Computed values

With MACE-MPA-0 (machine-learned potential), we obtain for HfZrGe2O8 (Amm2) a lowest optical phonon at the zone centre (negative if imaginary) of -79.22 cm⁻¹.
Calculations on magnesium cadmium sulfide (MgCdS2) (R-3m) (at 8 GPa) with DFT (PBE) yield a lowest optical phonon at the zone centre (negative if imaginary) of 134.3 cm⁻¹.
With PET-OMat-S (machine-learned potential), we obtain for TiVSi4 (F222) (-2.4% biaxial strain in the (100) plane) a volume of 13.0 Å³/atom.
Calculations on Cu5Al3 (P-6m2) with SevenNet-l3i5 (machine-learned potential) yield a lowest optical phonon at the zone centre (negative if imaginary) of -72.27 cm⁻¹.
Calculations on hafnium tungsten vanadium oxide (Hf2WVO8) (Cmmm) with CHGNet 0.3.0 (machine-learned potential) (remark: without LO-TO splitting) yield a highest zone-center phonon of 712 cm-1.
With DFT (r2SCAN), we obtain for hcp Pd a lowest optical phonon at the zone centre (negative if imaginary) of 62.56 cm⁻¹.
Calculations on WMoTe4 (P21/m) with PBE+D3(BJ) yield a volume of 24.5 Å³/atom.
Calculations on lead bismuth niobium oxide (Pb2BiNbO6) (P4/mmm) (at 6 GPa) with DFT (r2SCAN) yield a volume of 14.6 Å³/atom.